formula & space group & case & functional & result & expt. \\
\hline
fluorite-type CoSi$_{2}$ & Fm$\bar{3}$m & at 5 GPa & DFT (r2SCAN) & lowest optical phonon at the zone centre (negative if imaginary) 356.6 cm⁻¹; electron-phonon coupling constant λ 0.371; electrons' mean free path at 300 K 11.87 nm & - \\
Zr$_{2}$TaC$_{2}$N & P$\bar{3}$m1 & - & DFT-PBE & density of states within about 0.2 eV of the Fermi level 0.278 states/eV per atom & - \\
B2NP & Amm2 & -3% uniaxial strain along [100] & DFT (LDA) & energy relative to the unstrained cell 13.73 meV/atom; uniaxial stress, positive in tension -12.59 GPa & - \\
VAs & P63/mmc & - & DFT-PBEsol & density of states within about 0.2 eV of the Fermi level 0.662 states/eV per atom; mean Fermi velocity 2.184 10⁵ m/s; shear modulus (Hill average) 89.90 GPa; Young's modulus (Hill average) 226.9 GPa; elastic constant C11 202.7 GPa; elastic constant C12 96.41 GPa & - \\
LaRhGe$_{3}$ & I4mm & - & DFT (r2SCAN) & energy of formation -0.80 eV per atom & - \\
CsCl-type LiHg & Pm-3m & - & DFT-PBEsol & density 9.934 g/cm³; mean distance to the nearest neighbour 2.824 Å; lattice constant a 3.261 Å; mean distance from the Hg site to its 8 nearest neighbours 2.824 Å & a = 3.294 Å (CsCl type (B2), at 50.9 at.% Li) \\
BeZnSeTe & P3m1 & ε$_{biax}$ = -1.5% in the (0001) plane & PBEsol on HSE06 bands + SOC & electron mobility at 300 K (mean over directions) 872.5 cm²/(V s); electron mobility at 300 K (in the strained plane, on average) 835.0 cm²/(V s); electron mobility at 300 K (normal to the strained plane) 947.6 cm²/(V s); hole mobility at 300 K (mean over directions) 245.3 cm²/(V s); hole mobility at 300 K (in the strained plane, on average) 318.1 cm²/(V s); hole mobility at 300 K (normal to the strained plane) 99.75 cm²/(V s) & - \\
Cd$_{3}$S$_{2}$Se & I$\bar{4}$m2 & - & PBE0@PBE & theoretical band gap 2.48 eV & - \\